{"compound": "H-terminated Si(001)-(2×1)", "system": "reaction SiHCl3(g) + H* → SiHCl2* + HCl(g) (exchange with a surface group; the two bonds swap partners) at a surface Si atom, 2.36 nm² slab cell", "method": "ωB97M-V//r2SCAN+rVV10 with a CCSD(T) cluster correction", "remark": "not checked against measurements", "adsorption energy before reaction (negative if bound) [eV]": -0.37, "reaction energy (from the separated reactants to the separated products) [eV]": 0.50, "reaction energy (from the separated reactants to the adsorbed products, before desorption) [eV]": 0.34, "desorption energy of the gaseous product [eV]": 0.16}
{"compound": "α-cristobalite SiO2(101) with 4.9 NH2 per nm²", "system": "reaction N-H* + Sn(NMe2)4 → N-Sn(NMe2)3* + HNMe2 (first ligand exchange), 1.63 nm² cell", "method": "r2SCAN+rVV10", "remark": "not checked against measurements; the surface is metastable, as it has a lower form", "adsorption energy before reaction (negative if bound) [eV]": -0.88, "reaction energy (from the separated reactants to the separated products) [eV]": -0.67, "reaction energy (from the separated reactants to the separated products, at the best site found) [eV]": -0.79, "reaction energy (from the separated reactants to the adsorbed products, before desorption) [eV]": -0.82, "desorption energy of the gaseous product [eV]": 0.15}